Ca2MgZn3 (space group #166) by PET-MAD-S 1.6 (machine-learned potential) (remark: without LO-TO splitting) -> top optical phonon 261 cm⁻¹
Cd8S6SeTe (space group R3m), -1% uniaxial strain along [0001] by r²SCAN -> mean transverse strain 0.313 %
NbRuRhPt (space group Pmmm), on the lattice of MoRuRhPt by GGA-PBEsol -> density of states within about 0.2 eV of the Fermi level 0.508 states/eV per atom, mean Fermi velocity 5.438 10⁵ m/s, Drude plasma energy (mean over directions) 5.661 eV, resistivity times mean free path, ρλ (mean over directions) 9.846 10⁻¹⁶ Ω m²
Cd5S4Se (space group #82) by Stillinger-Weber (force field) -> lowest optical phonon at the zone centre (negative if imaginary) 116.7 cm⁻¹
CuAgIn4Sn4 (space group #38) by GGA-PBEsol -> mean distance from Cu to its 12 nearest neighbours 3.024 Å
rock salt indium monoselenide by r²SCAN -> volume 25.2 Å³ per atom
Hf2N2Se (space group #71) by GGA-PBEsol -> energy of formation -1.74 eV per atom
Sb4Se4Br3Cl (space group Cm) by HSE06+D3(BJ) -> calculated smallest direct gap 1.407 eV
B3As2Sb (space group #44), biaxially strained by -2.4% in the (010) plane by TASK -> calculated band gap 0.76 eV
RuIn3 (space group #136), biaxially strained by +2% in the (110) plane by PET-OMAD-S+D3(BJ) (machine-learned potential) -> lowest optical phonon at the zone centre (negative if imaginary) 47.83 cm⁻¹
BiInSe2 (space group R-3m) by PET-OMAD-S (machine-learned potential) (remark: without LO-TO splitting) -> top optical phonon 146 cm⁻¹
GaGeIO6 (space group #149) by GGA-PBEsol (remark: without LO-TO splitting) -> top optical phonon 620 cm⁻¹